First-principles data

Within WC, alpha-Zr(0001) surface in P63/mmc, no. 194 (12.8 Å film) (remark: doubtful: it includes the strain energy of another functional's geometry) is found to have a surface energy of 1.7 J/m². When Zr (α (hcp), P63/mmc) is measured, the mean surface energy is 1.9 J/m².